Calculations on monoclinic AuSc₆Se₅ (C2/m) with DFT (r2SCAN) yield a formation energy per atom of -1.66 eV per atom. With DFT (r2SCAN), we obtain for triclinic Sr₈Al₃ (P1̄) a formation energy per atom of -0.11 eV per atom. With DFT (r2SCAN), we obtain for orthorhombic Ba₂GeN₂ (Cmce) a formation energy per atom of -0.70 eV per atom. Calculations on monoclinic C₂H₆N₄O (P2₁/c) with r²SCAN+rVV10 yield a formation energy per atom of -0.38 eV per atom.